When Zn2CaNSb (Pmmm, No. 47) (under 1.5 GPa) is calculated with PBEsol, the volume per atom is 17.1 A^3/atom.

When GeSi13 (R3m, No. 160) is calculated with PBEsol, the heat of formation is 0.00 eV atom⁻¹.

We ran PW91 on GeSi3O8 (P2/m) (-2.4% uniaxial strain along [100]) and found that its theoretical E_g is 4.04 eV.

When YGeVO5 (P-1, No. 2) is calculated with PBE+U, the heat of formation is -2.88 eV atom⁻¹.